Calculated properties

At the PBEsol level, Ge1 Si3 in Cmcm (+2.4% biaxial strain in the (010) plane) shows a calculated gap between filled and empty levels of 0.104 eV. At the r2SCAN+rVV10 level, the (110) surface of MgSc2Fe in P4/mmm (4.4 Å film) (remark: doubtful: the cells may be in different spin or electronic states, so their differences needn't come from the stated change) shows a surface energy of 1.32 J/m2. At the PBEsol level, the (010) surface of Zn5S2SeTe2 in Cm (6.0 Å film) shows a calculated smallest direct gap of 2.063 eV. According to HSE12, a (11-20)-oriented film of K1 Sc1 Se2 (≈14-Å-thick layer with the outermost K substituted by Cs, indices in the ordered crystal's lattice basis) has an ionization energy of 4.26 eV. At the PBEsol level, a (110)-oriented Au1 Y3 Zn2 surface in P4/mmm (slab thickness = 5.0 Å) shows a work function of 3.38 eV. At the PBEsol level, the (100) surface of Ti3GaN in P4/mbm (5.7 Å film) shows a surface energy of 2.38 J/m2. According to HSE06, a neutral Ba monovacancy (V_Ba) in Ba2 Ga5 In1 Sr3 in P-6m2 (33-atom simulation cell) has a density of states within about 0.4 eV of the Fermi level of 0.556 states/eV per atom. At the PET-OMat-S (machine-learned potential) level, MgCdPbHgSe4 in I-4 shows a shear modulus (Hill average) of 8.24 GPa, a Young's modulus (Hill average) of 23.12 GPa, a highest zone-centre vibration of the computed cell of 248.6 cm⁻¹, a Poisson's ratio (Hill average) of 0.402, a longitudinal speed of sound in a polycrystal of 2.995 km/s and a transverse speed of sound in a polycrystal of 1.212 km/s.